DFT results

1. La4Ga2O9 cuspidine: r2SCAN electron effective mass for density of states calculations 0.55 m0, NC (300 K) 1e+19 per cm³, CB1–CB2 separation 0.68 eV, effective mass of a hole (m*h) 15 m0, hole DOS effective mass 14 m0, VB effective density of states at 300 K 1.3e+21 per cm³
2. GaSbF6 (space group C2/m, #12): r2SCAN electron effective mass for density of states calculations 0.79 m0, NC (300 K) 1.7e+19 per cm³, CB1–CB2 separation 1.48 eV, effective mass of a hole (m*h) 1.7 m0, hole DOS effective mass 5.4 m0, VB effective density of states at 300 K 3.2e+20 per cm³
3. KFePaO5 (space group C2/c, #15): r2SCAN+U electron effective mass for density of states calculations 1.1 m0, NC (300 K) 2.8e+19 per cm³, energy of the next same-spin conduction band above the lowest conduction band 0.38 eV, effective mass of a hole (m*h) 4.0 m0, hole DOS effective mass 4.4 m0, VB effective density of states at 300 K 2.3e+20 per cm³
4. RbKPdSe2 (space group Imm2, #44): r2SCAN+rVV10 electron effective mass for density of states calculations 2.6 m0, NC (300 K) 1e+20 per cm³, CB1–CB2 separation 2.71 eV, effective mass of a hole (m*h) 1.6 m0, hole DOS effective mass 6.3 m0, VB effective density of states at 300 K 4e+20 per cm³
5. BiCu3Co4O12 (space group Im-3): r2SCAN+U electron effective mass for density of states calculations 5.9 m0, NC (300 K) 3.6e+20 per cm³, CB1–CB2 separation 0.00 eV, effective mass of a hole (m*h) 5.0 m0, hole DOS effective mass 6.6 m0, VB effective density of states at 300 K 4.3e+20 per cm³
6. ZnSn3(P2O7)2 (space group P21/c, #14): r2SCAN electron effective mass for density of states calculations 4.6 m0, NC (300 K) 2.5e+20 per cm³, CB1–CB2 separation 0.00 eV, effective mass of a hole (m*h) 1.7 m0, hole DOS effective mass 5.1 m0, VB effective density of states at 300 K 2.9e+20 per cm³
7. NaTl2Ni2F7 (space group I4/mmm, #139): r2SCAN+U electron effective mass for density of states calculations 2.4 m0, NC (300 K) 9.1e+19 per cm³, energy of the next same-spin conduction band above the lowest conduction band 0.00 eV, effective mass of a hole (m*h) 2.0 m0, hole DOS effective mass 5.9 m0, VB effective density of states at 300 K 3.6e+20 per cm³
8. K2NaAlP2 (space group Ibam, #72): r2SCAN+rVV10 electron effective mass for density of states calculations 0.97 m0, NC (300 K) 2.4e+19 per cm³, CB1–CB2 separation 0.39 eV, effective mass of a hole (m*h) 2.0 m0, hole DOS effective mass 4.5 m0, VB effective density of states at 300 K 2.4e+20 per cm³